{"compound": "Nb8Mn", "space_group": "No. 139", "method": "DFT-r2SCAN", "total magnetic moment per atom [μB per atom]": 0.17}
{"compound": "ZrTi2", "space_group": "No. 191", "system": "(21-30) slab", "method": "DFT (LDA)", "work function φ [eV]": 4.15}
{"compound": "SrZn2P2", "space_group": "No. 164", "method": "DFT-r2SCAN", "clamped-ion permittivity ε_∞ computed with the r2SCAN functional": 9.52}
{"compound": "Al8Te12S3", "space_group": "C2/c", "method": "r2SCAN+rVV10", "shear modulus [GPa]": 22, "modulus of elasticity in tension [GPa]": 53}
{"compound": "Zr5Ge3B", "space_group": "No. 193", "system": "(21-30) slab", "method": "DFT-r2SCAN", "work function φ [eV]": 4.25}
{"compound": "Ce2Pd9Sb3", "space_group": "No. 63", "method": "DFT-r2SCAN", "formation enthalpy [eV per atom]": -0.74}
{"compound": "NbCuSi", "space_group": "No. 129", "system": "(110) slab", "method": "DFT-r2SCAN", "surface energy γ [J/m²]": 2.12}
{"compound": "monazite-type NdAsO4", "method": "DFT-r2SCAN", "shear modulus [GPa]": 53, "modulus of elasticity in tension [GPa]": 139}
{"compound": "Eu2CdTl", "space_group": "No. 225", "method": "r2SCAN+rVV10", "largest atomic magnetic moment [μ_B]": 6.93, "magnetization [T]": 0.00, "abs(P(E_F)) [%]": 0.00, "E(lowest non-FM order) − E(FM) [meV per magnetic atom]": -43}
{"compound": "YMnSi", "space_group": "No. 62", "method": "DFT-r2SCAN", "volume [Å³ per atom]": 19.2}
{"compound": "double perovskite Ba2CaTeO6", "method": "the study of doping limits (r2SCAN, against HSE06's band edges)", "n-type doping limit below the CBM [eV]": 1.40, "p-type doping limit above the VBM [eV]": 0.81}
{"compound": "Zr2AlGe", "space_group": "No. 11", "system": "(010) slab", "method": "DFT-r2SCAN", "surface energy γ [J/m²]": 1.87}
{"compound": "Cu3Sn4", "space_group": "C2/m", "method": "r2SCAN+rVV10", "shear modulus [GPa]": 30, "modulus of elasticity in tension [GPa]": 81}
{"compound": "Bi2Te3", "space_group": "R-3m", "system": "Ti on Bi's site", "method": "the study of a defect in HSE06 (with r2SCAN+rVV10's lattice and size correction)", "E_C − E_D (HSE06) [eV]": 0.57, "deepest defect energy level above the VBM or below the CBM, whichever is closer (DFT-HSE06) [eV]": 0.29}
{"compound": "LaSF", "space_group": "P4/nmm", "experiment": "density = 5.54 g/cm³ (tetragonal PbFCl type, 298 K, directly measured, not X-ray)", "method": "r2SCAN+rVV10", "density ρ [g/cc]": 5.57, "formation energy with respect to competing phases [meV per atom]": -49, "cohesion energy [eV per atom]": 6.23}
{"compound": "HfZr2O", "space_group": "No. 52", "system": "(103) slab", "method": "DFT-r2SCAN", "work function φ [eV]": 3.62}